Task: estimate the HSE06 result for ordered Ba0.25Sr0.75S [Cmmm].
Answer: K0 49 GPa

Q: What does PET-OMat-S (machine-learned potential) give for ordered Ta0.25Nb1.75Pt [I4mm]?
A: The K0 is 194 GPa.

Task: estimate the r²SCAN+rVV10 result for PbS4Sb2 [R-3m].
Answer: mean atomic volume 24.8 Å³ per atom

Q: What does PET-MAD-S 1.6 (machine-learned potential) give for Au2BaPbTe4 [I222]?
A: The mean atomic volume is 34.9 Å³ per atom.

Task: estimate the LDA result for C5CrSi3Ti [P3m1] ((0001)-plane biaxial strain: +0.5%).
Answer: largest on-site spin moment 1.788 Bohr magnetons, strain energy Es 0.732 meV per atom and ⟨σ∥⟩ (tension positive) 2.237 GPa

Q: What does LDA give for YBiO4 [P2/c]?
A: The theoretical band gap is 0.72 eV.

Q: What does MACE-MPA-0 (machine-learned potential) give for SiZn4 [I4/m]?
A: The enthalpy of formation is 0.16 eV per atom.

Task: estimate the PET-MAD-S 1.6 (machine-learned potential) result for BaPdZnIn [R3m].
Answer: mean atomic volume 26.8 Å³ per atom